DFT results

TlCuHfSe3 (space group Cmcm) | r2SCAN | avg. Bader vol. (Tl) 29.0 Å^3 | avg. Bader vol. (Cu) 13.4 Å^3 | avg. Bader vol. (Hf) 13.3 Å^3 | avg. Bader vol. (Se) 29.2 Å^3
Zr5NiPb3 (space group P6_3/mcm) | r2SCAN | avg. Bader vol. (Zr) 16.9 Å^3 | avg. Bader vol. (Ni) 19.2 Å^3 | avg. Bader vol. (Pb) 30.8 Å^3